DFT results

When Zn₂HfGeO₆ (R3, No. 146) is calculated with LDA, the calculated E_gap is 2.73 eV. When the (0001) surface of Nb3W4 (R-3m) (12.9 Å film) is calculated with r2SCAN, the work function is 3.54 eV. When the (0001) Ir₂Rh surface (P-3m1, No. 164) (13.2 Å film) is calculated with PBEsol+DMFT, the maximum dynamically screened moment of a d shell in the paramagnetic state is 0.107 Bohr magnetons, the max. instantaneous d moment is 1.286 Bohr magnetons and the effective mass enhancement is 1.062. We ran PBEsol on the (100) TlNbOF₄ surface (C2, No. 5) (9.3 Å film) and found that its ionization energy is 8.02 eV. When a selenium dopant on a molybdenum site (Se_Mo) (site 2 of 2) in alpha-nickel(II) molybdate (C2/m, No. 12) (1 in 4) is calculated with PBEsol, the total magnetization of the cell is 8 Bohr magnetons and the highest spin moment of any atom is 1.548 Bohr magnetons. When NiCu₅ (P-3m1, No. 164) is calculated with r2SCAN+rVV10, the net spin moment is 0.06 μ_B/atom. When the (010) Sr₂ZnGeN surface (P2₁/m, No. 11) (9.4 Å film) is calculated with optB88-vdW, the work function is 3.38 eV. We ran CAM-B3LYP on MoPt2SeS4Te (P1) (remark: doubtful: it includes the strain energy of another functional's geometry) and found that its ΔE_mix vs. Cm MoPt₂Se₅Te and Cm MoPt₂S₅Te is 1.261 meV per atom. When CsMgBr3 (P63/mmc) is calculated with GW (G0W0 from r2SCAN), the calculated E_g (direct) is 6.531 eV. We ran r2SCAN+rVV10 on a neutral vanadium antisite on the lithium site in Li₂BaMnV₂O₈ (P-3, No. 147) (42-atom cell) and found that its total magnetization of the cell is 19 Bohr magnetons and its highest spin moment of any atom is 4.309 Bohr magnetons. When ordered Hf₀.₂Ti₀.₈C (I4/mmm, No. 139) is calculated with PBEsol, the stiffness matrix element C33 is 552.8 GPa, the stiffness matrix element C44 is 168.0 GPa, the Poisson's ratio (Hill) is 0.211, the longitudinal sound speed in the polycrystalline material is 8.594 km/s, the aggregate shear-wave velocity V_S is 5.203 km/s and the elastic Debye temperature θ_D is 784.0 K. We ran r2SCAN on HfZr₃Co₄Zn₂ (C2, No. 5) and found that its mean Hf–neighbor distance (15 nearest neighbors) is 2.978 Å and its mean Zr–neighbor distance (15 nearest neighbors) is 2.983 Å. We ran WC on MgCdHgZnS₄ (I-4, No. 82) (remark: doubtful: it includes the strain energy of another functional's geometry) and found that its formation energy per atom is -0.77 eV per atom. We ran r2SCAN on ZrPt₄HgAu₃ (Fmm2, No. 42) and found that its mean density of states in a window of roughly ±0.4 eV centred on E_F is 0.357 states/eV per atom. We ran PBEsol on the (110) Pb₂CdSeTe₂ surface (C2/m, No. 12) (12.5 Å film) and found that its ionization energy is 4.80 eV. When Cu₄ZnCdSi₂S₄Se₄ (P1, No. 1) is calculated with B3LYP, the calculated E_gap is 2.26 eV. We ran LDA on Rb₂KTaNb₂O₉ (P3m1, No. 156) and found that its calculated E_gap is 1.92 eV. We ran LDA on a neutral rhodium antisite on the aluminum site (Rh_Al) (next to 6 Al, 3 Co, 1 Cu and 1 Rh) in RhCoCu₂Al₆ (P3m1, No. 156) (30-atom cell) and found that its mean density of states in a window of roughly ±0.4 eV centred on E_F is 0.449 states/eV per atom. We ran r2SCAN on the (001) surface of Ba3Au4Cu2 (C2/m) (8.7 Å film) (remark: doubtful) and found that its mean density of states in a window of roughly ±0.2 eV centred on E_F is 0.320 states/eV per atom. When the (10-10) Mg₃ZnAl₃Ge₂ surface (P-62m, No. 189) (5.8 Å film) is calculated with r2SCAN-L (remark: doubtful: it includes the strain energy of another functional's geometry), the specific surface energy is 0.82 J m⁻². We ran r2SCAN on In substituting for Nb (site 1 of 2) in monoclinic Nb6C5 (C2/m) (1 in 18) and found that its a-axis length is 5.498 Å, its lattice parameter b is 9.510 Å, its lattice parameter c is 5.491 Å, its average distance from the impurity site to the 5 nearest atoms is 2.384 Å and its atomic volume change ΔΩ/Ω_0 is 0.857 %. When the (11-20) surface of NbMoN (P3m1) (6.2 Å film) is calculated with MS0 (remark: doubtful: it includes the strain energy of another functional's geometry), the specific surface energy is 2.13 J m⁻². We ran HSE06 on a neutral molybdenum antisite on the tantalum site (Mo_Ta) in Ta₂Mo₃ (I4/mmm, No. 139) (25-atom cell, Mo-rich) (remark: doubtful: it includes the strain energy of another functional's geometry) and found that its formation energy is -0.15 eV. We ran r2SCAN+rVV10 on Al substituting for Cr in CrSnO2 (P63/mmc) (1 in 8) and found that its mean density of states in a window of roughly ±0.4 eV centred on E_F is 0.123 states/eV per atom, its DOS spin polarization near E_F is 7.28 %, its total magnetization of the cell is 20.68 Bohr magnetons and its highest spin moment of any atom is 2.615 Bohr magnetons.